Computed values

* slab model of the monoclinic ZrO2 (111) surface (P21/c, free-standing, 6 cation layers), bare, 1 Ti substituting Zr per 49 Å² of cell area, dopants in the first cation layer at the surface: one-shot HSE06 on r2SCAN+rVV10 orbitals and geometries (remark: the same calculation in r2SCAN+rVV10 missed its lab check) titanium segregation energy E_seg (zero at mid-film, negative = more stable) -0.395 eV per Ti
* antipolar o-Hf0.5Zr0.5O2 (001) film (Pbca, freestanding, 6 cation layers thick), indexed on a 10.0 × 5.2 × 5.1 Å cell, Hf and Zr in alternate planes, bare, doped with 1 Ti for Hf per 53 Å² cell, dopants in the second cation layer: r2SCAN on r2SCAN+rVV10 geometries (remark: the same calculation in r2SCAN+rVV10 missed its lab check; includes a lasting rearrangement of the host) titanium segregation energy E_seg (zero at mid-film, negative = more stable) -0.213 eV per Ti